Computed values

Sr₄NiPtCu₂P₄ (Imm2, orthorhombic), biaxial ε_∥ = +2%, (001) plane by PBEsol → minimum optical phonon frequency ω_min at the Γ point (imaginary modes negative) 72.40 cm⁻¹
La₂AuCu (Fm-3m, cubic) by MACE-MPA-0 (machine-learned potential) → speed of sound (longitudinal, polycrystalline) 3.008 km s⁻¹, polycrystalline transverse sound velocity 1.389 km s⁻¹, Debye temperature Θ_D from the average sound velocity 157.3 K